Simulation summary

Calculations on intermetallic IrPt8 (R-3, No. 148) (spin-unpolarized) with r²SCAN yield an E_form of 0.03 eV atom⁻¹.

With PBE0, we obtain for CsBiF6 (cesium hexafluorobismuthate) (R-3, No. 148) an E_form of -2.29 eV atom⁻¹.